Calculated properties

the gas-phase protolysis YCl3 + H2O2 → Y(OOH)Cl2 + HCl
functional: collision-limit rate theory on ωB97M-V//ωB97X-D3(BJ)
remark: this method missed its lab check on rates; no saddle was found, and the real rate may be far lower
upper limit to log₁₀ k at 100 °C (high-pressure limit, k in cm³ molecule⁻¹ s⁻¹): -10.2
upper limit to log₁₀ k at 200 °C (high-pressure limit, k in cm³ molecule⁻¹ s⁻¹): -10.1
upper limit to log₁₀ k at 300 °C (high-pressure limit, k in cm³ molecule⁻¹ s⁻¹): -10.0
upper limit to log₁₀ k at 400 °C (high-pressure limit, k in cm³ molecule⁻¹ s⁻¹): -9.9

reaction NiCl₂ + CH₃CH(CH₃)OH → Ni(CH₃CH(CH₃)O)Cl + HCl in the gas phase
functional: collision-limit rate theory on PBE0-D3(BJ)//ωB97X-D3(BJ)
remark: the same calculation in ωB97M-V missed its lab check on rates; no saddle was found, and the real rate may be far lower
upper limit to log₁₀ k at 100 °C (high-pressure limit, k in cm³ molecule⁻¹ s⁻¹): -16.4
upper limit to log₁₀ k at 200 °C (high-pressure limit, k in cm³ molecule⁻¹ s⁻¹): -14.9
upper limit to log₁₀ k at 300 °C (high-pressure limit, k in cm³ molecule⁻¹ s⁻¹): -13.9
upper limit to log₁₀ k at 400 °C (high-pressure limit, k in cm³ molecule⁻¹ s⁻¹): -13.2

Rh(acac)(cod) + H₂O₂ → Rh(OOH)(cod) + Hacac (gas phase), Hacac: acetylacetone (enol), acac: acetylacetonate, cod: 1,5-cyclooctadiene
functional: collision-limit rate theory on ωB97M-V//ωB97X-D3(BJ)
remark: this method missed its lab check on rates; no saddle was found, and the real rate may be far lower; a second search found a slower path, over a saddle
upper limit to log₁₀ k at 100 °C (high-pressure limit, k in cm³ molecule⁻¹ s⁻¹): -21.9
upper limit to log₁₀ k at 200 °C (high-pressure limit, k in cm³ molecule⁻¹ s⁻¹): -18.9
upper limit to log₁₀ k at 300 °C (high-pressure limit, k in cm³ molecule⁻¹ s⁻¹): -16.9
upper limit to log₁₀ k at 400 °C (high-pressure limit, k in cm³ molecule⁻¹ s⁻¹): -15.5

insertion reaction ZrCl₄ + GeH₂ → Zr(GeH₂Cl)Cl₃ in the gas phase
functional: collision theory for hard spheres 5 Å across
remark: not checked against measurements; no saddle was found, and the real rate may be far lower; may be far slower at low pressure
upper limit to log₁₀ k at 100 °C (high-pressure limit, k in cm³ molecule⁻¹ s⁻¹): -9.5
upper limit to log₁₀ k at 200 °C (high-pressure limit, k in cm³ molecule⁻¹ s⁻¹): -9.5
upper limit to log₁₀ k at 300 °C (high-pressure limit, k in cm³ molecule⁻¹ s⁻¹): -9.4
upper limit to log₁₀ k at 400 °C (high-pressure limit, k in cm³ molecule⁻¹ s⁻¹): -9.4